Simulation summary

At the DFT-HSE06 level, monoclinic Lu10PN [P2/m] shows a theoretical E_gap of 0.00 eV.
According to revM11, monoclinic SnSi5 [P2/m] (remark: doubtful) has a theoretical E_gap of 4.34 eV.